Simulation summary

According to rev-vdW-DF2 with spin-orbit coupling, 4L WSe2 (AbA BaB AcA CaC) (atomic planes listed from the bottom, A/B/C for anions and a/b/c for cations) (remark: not checked against measurements) has a projected weight of the lowest-energy conduction band state on layer 1 from the bottom of 12 %, a projected weight of the lowest-energy conduction band state on layer 2 from the bottom of 49 %, a projected weight of the lowest-energy conduction band state on layer 3 from the bottom of 32 % and a projected weight of the lowest-energy conduction band state on layer 4 from the bottom of 6 %.
At the r2SCAN+rVV10 level, a 4-layer stack of InSe in AbbA BccB CbbC BaaB stacking (atomic planes listed from the bottom, A/B/C for anions and a/b/c for cations) (remark: not checked against measurements) shows a projected weight of the lowest-energy conduction band state on layer 1 from the bottom of 19 %, a projected weight of the lowest-energy conduction band state on layer 2 from the bottom of 30 %, a projected weight of the lowest-energy conduction band state on layer 3 from the bottom of 30 % and a projected weight of the lowest-energy conduction band state on layer 4 from the bottom of 20 %.
At the HSE06 on r2SCAN+rVV10 geometries level, 4L MoSe2 (AbA BaB AcA CaC) (atomic planes listed from the bottom, A/B/C for anions and a/b/c for cations) (remark: not checked against measurements) shows a projected weight of the lowest-energy conduction band state on layer 1 from the bottom of 21 %, a projected weight of the lowest-energy conduction band state on layer 2 from the bottom of 42 %, a projected weight of the lowest-energy conduction band state on layer 3 from the bottom of 28 % and a projected weight of the lowest-energy conduction band state on layer 4 from the bottom of 10 %.
According to r2SCAN+rVV10, a 4-layer stack of BN in Ab Bc Cb Ba stacking (atomic planes listed from the bottom, A/B/C for anions and a/b/c for cations) (remark: not checked against measurements) has a projected weight of the lowest-energy conduction band state on layer 1 from the bottom of 10 %, a projected weight of the lowest-energy conduction band state on layer 2 from the bottom of 35 %, a projected weight of the lowest-energy conduction band state on layer 3 from the bottom of 40 % and a projected weight of the lowest-energy conduction band state on layer 4 from the bottom of 16 %.